[HSE06] MgLa2SiO6 (I4/m): volume per atom = 11.0 Å³ per atom